Computed values

| Crystal | Case | Method | Energy of substitution [eV] |
|---|---|---|---|
| double perovskite strontium aluminum tantalate | Cu substitutional on Ta, site fraction 1/4 | r²SCAN | 12.56 |